Calculated properties

Crystal	Case	Theory	Remark	Closest approach of the molecule's Ru to any surface Si atom [Å]	Closest approach of the molecule's H to any surface Ti atom [Å]	Closest approach of the molecule's C to any surface Ti atom [Å]	Largest Ru-C bond stretch on adsorption [%]	net charge of the adsorbed molecule by Bader charge analysis [e]
bare C54-phase TiSi<sub>2</sub>(001)	(1-ethyl-1,4-cyclohexadiene)(ethylbenzene)ruthenium adsorbed, 1.57 nm² of surface per supercell	r2SCAN+rVV10	the adsorbed molecule has a nearly broken bond; the slab has a lower form	2.25	1.92	2.41	82	-1.23